Zr5AgPb3 in P63/mcm
functional: DFT-r2SCAN
E_form: -0.34 eV atom⁻¹

NaCuFe2Se4 in No. 8
functional: r²SCAN+rVV10
E_form: -0.52 eV atom⁻¹

CaSiB2O6 in No. 87
functional: DFT-PBE
E_form: -2.60 eV atom⁻¹

(H3O)H2PO3 in P1
functional: r²SCAN+rVV10
E_form: -1.29 eV atom⁻¹

PIBr2 in No. 62
functional: r²SCAN+D4
E_form: -0.29 eV atom⁻¹

tantalum dioxide chloride (TaO2Cl) in No. 123
functional: r²SCAN+rVV10
E_form: -2.66 eV atom⁻¹

MgMn2As2 in P-3m1
functional: DFT-HSE06
E_form: -0.59 eV atom⁻¹

Ca2Cu2In in No. 127
functional: DFT-r2SCAN
E_form: -0.24 eV atom⁻¹

CaBe(CO3)2 in C2
functional: DFT-HSE06
E_form: -2.17 eV atom⁻¹

CoAsO4 in No. 65, without spin polarization
functional: r²SCAN+U
E_form: -1.28 eV atom⁻¹

BaCo2Ga2 in No. 139
functional: DFT-r2SCAN
E_form: -0.11 eV atom⁻¹

thallic fluoride (TlF3) in No. 5, without spin polarization
functional: r²SCAN+rVV10
E_form: -1.99 eV atom⁻¹
experiment: TlF3 (Pnma): formation enthalpy = -573.2 kJ/mol (298 K)

CdAs2P2 in No. 14
functional: DFT-r2SCAN
E_form: -0.08 eV atom⁻¹

LuTiO3 in No. 194
functional: DFT-r2SCAN
E_form: -3.46 eV atom⁻¹

LaCuSeS in No. 62
functional: DFT-PBE
E_form: -1.37 eV atom⁻¹

Rb2Ga4O7 in No. 162
functional: DFT-r2SCAN
E_form: -2.00 eV atom⁻¹